Computed values

| formula | symmetry | system | functional | result |
|---|---|---|---|---|
| InGaAsP | #160 | indium-site tantalum (Ta_In) | the study of a defect in HSE06 (with r²SCAN+rVV10's lattice and size correction) | defect's donor level by HSE06, below the conduction-band bottom 0.06 eV; defect's deepest level by HSE06, from the nearer band edge 0.29 eV |
| ThMoSi2 | Pnma | (110) surface | r²SCAN+rVV10 | work function 3.70 eV |
| ScTa2S6 | C2/m | - | r²SCAN+D4 | shear modulus 26 GPa; Young's modulus 64 GPa |
| thortveitite-type Sc2Ge2O7 | #12 | - | r2SCAN | density 4.20 g/cm³; energy above competing phases 11 meV/atom; cohesive energy 6.01 eV/atom |
| RbKTe2 | Pmc21 | - | r²SCAN+rVV10 | bulk modulus 18 GPa |
| yttrium bismuth cobalt oxide (Y6Bi17CoO36) | #1 | - | HSE06 | theoretical least direct gap 2.46 eV |
| Hf3Sn intermetallic | #194 | (30-31) surface plane | r²SCAN+rVV10 | surface energy 1.89 J/m² |
| mercury cadmium zinc telluride (Hg2Cd2ZnTe5) | #8 | neutral mercury vacancy defect (Vac_Hg) | r²SCAN+rVV10 | change of the net moment by a vacancy 0.00 μB |